Simulation summary

NbW₄CrN₆ (space group P6̄m2), spins antiparallel between neighbouring (101̄0) planes by r2SCAN (remark: doubtful: the cells may be in different spin or electronic states, so their differences needn't come from the stated change) → energy relative to the ferromagnetic start -799.1 meV per Cr atom
Sr₂Cr₂O₅ (space group Pmmm), spins antiparallel between neighbouring (001) planes by PBEsol → energy relative to the ferromagnetic start -93.95 meV per Cr atom
CrPt9Ag2 (space group P4/mmm), no spin by HSE06 (remark: doubtful: it includes the strain energy of another functional's geometry) → energy relative to the ferromagnetic start 2260 meV per Cr atom
Cr₃CP (space group Cmcm), nonmagnetic calculation by rev-vdW-DF2 (remark: doubtful: it includes the strain energy of another functional's geometry) → energy relative to the ferromagnetic start 1.32 meV per Cr atom